First-principles data

DFT (PBEsol) run on CdAs2 (P43212) (remark: without LO-TO splitting) finished: highest phonon wavenumber at q = 0 (without LO–TO splitting) = 263 1/cm
rVV10 run on ZrTiSnS6 (#156), lattice parameters set to ZrTiSnSe6 values (remark: without LO-TO splitting) finished: highest phonon wavenumber at q = 0 (without LO–TO splitting) = 318 1/cm
optB88-vdW run on MnIrTe (#216) (remark: without LO-TO splitting) finished: highest phonon wavenumber at q = 0 (without LO–TO splitting) = 163 1/cm
r2SCAN meta-GGA run on CdMg3SeTe3 (#160), at a pressure of 2 GPa (remark: without LO-TO splitting) finished: highest phonon wavenumber at q = 0 (without LO–TO splitting) = 323 1/cm
HSE06 hybrid DFT run on NaGaO2 (#166), +1% (0001) biaxial strain (remark: without LO-TO splitting) finished: highest phonon wavenumber at q = 0 (without LO–TO splitting) = 576 1/cm
PET-OMat-S (machine-learned potential) run on LaPd4Zn (Cmmm), -4.5% biaxial strain in the (100) plane, other dimensions held (remark: without LO-TO splitting) finished: highest phonon wavenumber at q = 0 (without LO–TO splitting) = 296 1/cm
DFT (PBEsol) run on Pb2ZnS3 (Cmcm) (remark: without LO-TO splitting) finished: highest phonon wavenumber at q = 0 (without LO–TO splitting) = 319 1/cm
r2SCAN+D3(BJ) run on BaPtSeO6 (P312), on the lattice of BaPtTeO6 (remark: without LO-TO splitting) finished: highest phonon wavenumber at q = 0 (without LO–TO splitting) = 674 1/cm